DFT results

When BiHf3 (No. 223) is calculated with SCAN+rVV10, the volume is 21.6 Å³ per atom. When CuPtMo2 (No. 25) is calculated with r2SCAN, the ρ(300 K) is 21.3 micro-ohm cm.